Computed values

Task: estimate the r2SCAN result for Pd₄Sb₄TiZr₂ [I4̄2m] (temperature: 600 K).
Answer: 50% thermal conductivity accumulation frequency at 100 nm grain size 55 cm⁻¹ and 90% thermal conductivity accumulation frequency at 100 nm grain size 105 cm⁻¹

Q: What does r2SCAN+U+rVV10 give for ClOV [Pmmn] (temperature: 300 K)?
A: The 50% thermal conductivity accumulation frequency at 100 nm grain size is 135 cm⁻¹ and the 90% thermal conductivity accumulation frequency at 100 nm grain size is 402 cm⁻¹.

Task: estimate the r2SCAN result for Ba₂CuO₂Se [P4/mmm] (temperature: 600 K).
Answer: 50% thermal conductivity accumulation frequency at 100 nm grain size 77 cm⁻¹ and 90% thermal conductivity accumulation frequency at 100 nm grain size 248 cm⁻¹

Task: estimate the r2SCAN result for L10 PtV (temperature: 300 K).
Answer: 50% thermal conductivity accumulation frequency at 100 nm grain size 117 cm⁻¹ and 90% thermal conductivity accumulation frequency at 100 nm grain size 205 cm⁻¹